First-principles data

With DFT (r2SCAN), we obtain for Mg2IrAg [Fm-3m, #225] a density of 9.04 g/cm^3, an energy relative to competing phases of 16 meV per atom, a cohesive energy per atom of 3.65 eV/atom and a D(E_F) of 0.33 per eV per atom.
With hybrid DFT (HSE06), we obtain for HgP2 [Pna21] a calculated minimum direct energy gap of 2.09 eV.